DFT results

Br1 Fr2 I3 Tl2 (Pm, #6) by HSE06 -> electron band mass 0.43 m₀